PET-OMat-S+D3(BJ) (machine-learned potential) predicts that a B5N2P3(010) slab (space group #44) (film 7.4 angstroms in thickness) has a surface energy σ of 2.3 J m-2.